DFT results

When Ti₃Nb₂Ge₃ (P6₃/mcm, no. 193) (temperature: 1600) is calculated with PET-MAD, by classical dynamics, the mean linear thermal expansion coefficient from 300 to 1600 K by molecular dynamics with a universal interatomic potential is 9.4 ppm/K.